Calculated properties

Task: estimate the BEEF-vdW result for ordered Hg<sub>0.5</sub>Zn<sub>0.5</sub>S<sub>0.5</sub>Se<sub>0.5</sub> [P6<sub>3</sub>mc, #186].
Answer: lowest optical-branch frequency at the BZ center (negative for an imaginary mode) 22.93 1/cm

Q: What does BEEF-vdW give for orthorhombic PdSn?
A: The DOS near E<sub>F</sub> (about ±0.2 eV) is 0.272 states/eV per atom.

Q: What does PBE0 give for KHSe [P21/m] (remark: doubtful: it relaxed to a cell whose proportions differ from the given one's by over 8%)?
A: The theoretical smallest valence-to-conduction band gap at the same k-point is 4.374 eV, the polycrystalline shear modulus in the Voigt-Reuss-Hill approximation is 5.40 GPa, the isotropic Young's modulus in the Voigt–Reuss–Hill (VRH) scheme is 14.15 GPa, the Voigt-Reuss-Hill Poisson ratio ν<sub>VRH</sub> is 0.311, the aggregate compressional wave velocity V<sub>P</sub> is 2.810 km s⁻¹ and the transverse sound velocity v<sub>t</sub> of the polycrystalline aggregate is 1.471 km s⁻¹.

Q: What does RS-DDH give for PbB2S4 [I422] (on the lattice of PbB2Se4)?
A: The theoretical VBM–CBM gap is 2.97 eV.